Calculated properties

When F$_{3}$Si-CF$_{3}$ (CF$_{2}$ elimination) is calculated with MP2 (PySCF, basis: jun-cc-pV(Q+d)Z), the reaction barrier is 1.206 eV.

When the reaction of HF with F2Si in an F-capped Si2O2 ring is calculated with MP2 (PySCF, basis: jun-cc-pV(Q+d)Z), the reaction barrier is 0.470 eV.

We ran MP2 (Psi4) on F$_{2}$(H$_{3}$SiO)Si-OCF$_{3}$ (COF$_{2}$ elimination) and found that its reaction barrier is 1.426 eV.